Computed values

We ran DFT-r2SCAN on Y8Ga3Se4S (R-3m) and found that its mean interband ε2 from 800 to 2500 nm is 24. When Ba2Rh5Ge4 (Fmmm) is calculated with DFT-r2SCAN, the mean interband ε2 from 800 to 2500 nm is 31.